DFT results

| Crystal | System | Method | Remark | Result |
|---|---|---|---|---|
| fluorinated anatase TiO2(101), with 5.2 terminal F and 5.2 bridging F per nm² | recoil ejection of TiF from the surface, TiF kicked as a unit along the outward surface normal, shared ligands included, bound by 5 Ti-O and 1 F-Ti bonds, Ti 2.80 Å below the topmost atom, 1.16 nm² supercell, T = 0 K | r2SCAN molecular dynamics | not checked against measurements; it passes close to another atom; the threshold for a recoil of one of its atoms alone could be quite different | threshold energy for recoil ejection of Ti in the form of TiF3 24.2 eV |
| initially bare TiN(100), then modified (N replaced by 3 F: 8.4 per nm²) | recoil ejection of F from the surface, kick along the outward normal to the F atom, which has 1 F-Ti bond to the surface and is outermost, 0.71 nm² cell at 0 K | r2SCAN molecular dynamics | not checked against measurements; the fragment may still share charge with the slab where its flight was stopped | minimum recoil energy for ejection 7.39 eV; threshold recoil energy normalized to the frozen-atom removal energy 1.17 |
| Ir(100) without adsorbates | recoil ejection of Ir from the surface, out-of-plane outward kick to the highest-lying Ir, surface bonds 8 Ir-Ir, 1.18 nm² cell, T 0 K | r2SCAN molecular dynamics | this method missed its lab check on differences between elements' cohesive energies | minimum recoil energy for ejection 8.57 eV; threshold recoil energy normalized to the frozen-atom removal energy 1.07 |
| Si(111), with one Cl on each top Si atom | recoil ejection of Cl from the surface, kick 50° from the outward normal at a random open azimuth to the Cl atom, which has 1 Cl-Si bond to the surface and is outermost, 1.15 nm² cell at 0 K | r2SCAN molecular dynamics | this method missed its lab check on differences between elements' cohesive energies | minimum recoil energy for ejection 6.02 eV; threshold recoil energy normalized to the frozen-atom removal energy 1.50 |
| surface obtained by adding 8.9 O atoms per nm² to bare Al(110) | recoil ejection of O from the surface, 0.90 nm² slab at 0 K, outermost O launched along the outward normal, 2 bonds to substrate Al | r2SCAN molecular dynamics | this method missed its lab check on differences between elements' cohesive energies | minimum recoil energy for ejection 10.7 eV; threshold recoil energy normalized to the frozen-atom removal energy 1.24 |
| (100) germanium substrate, originally bare with buckled dimers in a p(2×2) pattern, that has taken up 3.1 × 10¹⁴ HCl/cm² | recoil ejection of H from the surface, H bonded to 1 surface Ge atom and 0.52 Å lower than the highest atom, initial velocity along the outward normal, 1.28 nm² supercell, T = 0 K | r2SCAN molecular dynamics | this method missed its lab check on differences between elements' cohesive energies | minimum recoil energy for ejection 3.24 eV; threshold recoil energy normalized to the frozen-atom removal energy 1.02 |
| reconstructed NH2- and NH-terminated amorphous Si3N4 surface with 3.4 HCl/nm² added | recoil ejection of SiCl(NH2) from the surface, outward momentum normal to the surface imparted to the entire SiCl(NH2) moiety, attached via 2 Si–N bonds with its Si lying 1.89 Å beneath the topmost atom, 1.16 nm² simulation cell, 0 K | r2SCAN molecular dynamics | not checked against measurements; a weaker kick already tears the group apart; a learned potential made the glass; the threshold for a recoil of one of its atoms alone could be quite different | minimum recoil energy for ejection 17.3 eV; threshold recoil energy normalized to the frozen-atom removal energy 2.13 |
| fluorinated monoclinic ZrO2(001), with 7.5 bridging F per nm² | recoil ejection of Zr from the surface, kick along the outward normal to the Zr atom, which has 4 Zr-O and 2 Zr-F bonds to the surface and lies 1.14 Å below the highest atom, 1.07 nm² cell at 0 K | r2SCAN molecular dynamics | not checked against measurements; may be off, as the trajectory didn't conserve energy well; the free atom's calculated spin isn't the real one's; it passes close to another atom | threshold energy for recoil ejection of Zr in the form of ZrF2O 13.6 eV |
| (-111) facet of monoclinic HfO2, bare before replacement of O by 2 Br at 0.8 nm⁻² | recoil ejection of HfBr from the surface, HfBr kicked as a unit along the outward surface normal, shared ligands included, bound by 6 Hf-O and 1 Br-Hf bonds, Hf 2.67 Å below the topmost atom, 1.31 nm² supercell, T = 0 K | r2SCAN molecular dynamics | not checked against measurements; it probably comes clear as an ion, and the cost of making it neutral is counted; it passes close to another atom; the threshold for a recoil of one of its atoms alone could be quite different | threshold energy for recoil ejection of Hf in the form of HfBrO2 19.8 eV |
| surface obtained by adding 11.2 Cl atoms per nm² to bare Cu(110) | recoil ejection of Cl from the surface, 0.72 nm² slab at 0 K, outermost Cl launched along the outward normal, 2 bonds to substrate Cu | r2SCAN molecular dynamics | this method missed its lab check on differences between elements' cohesive energies | minimum recoil energy for ejection 4.61 eV; threshold recoil energy normalized to the frozen-atom removal energy 1.31 |
| Ni(111) without adsorbates | recoil ejection of Ni from the surface, out-of-plane outward kick to the highest-lying Ni, surface bonds 9 Ni-Ni, 0.62 nm² cell, T 0 K | r2SCAN molecular dynamics | this method missed its lab check on differences between elements' cohesive energies | minimum recoil energy for ejection 6.20 eV; threshold recoil energy normalized to the frozen-atom removal energy 1.05 |
| initially bare Mo(110), then modified (added Br: 1.2 per nm²) | recoil ejection of MoBr from the surface, kick along the outward normal to the group MoBr as a whole with ligands that it shared with its neighbours, which has 10 Mo-Mo and 2 Br-Mo bonds to the surface and whose Mo lies 2.09 Å below the highest atom, 0.84 nm² cell at 0 K | r2SCAN molecular dynamics | this method missed its lab check on differences between elements' cohesive energies; the threshold for a recoil of one of its atoms alone could be quite different | minimum recoil energy for ejection 9.22 eV; threshold recoil energy normalized to the frozen-atom removal energy 1.11 |
| AlN(10-10) terminated by one OH per surface Al atom and one H per surface N atom | recoil ejection of Al from the surface, outward normal impulse on the aluminum atom, bound to the surface via 4 nitrogen neighbors and recessed 3.09 Å from the highest atom, 0.93 nm² simulation cell at 0 K | r2SCAN molecular dynamics | not checked against measurements; it probably has to squeeze past another atom; a weaker kick sends it skimming sideways, and might free it in the end | minimum recoil energy for ejection 24.6 eV; threshold recoil energy normalized to the frozen-atom removal energy 1.77 |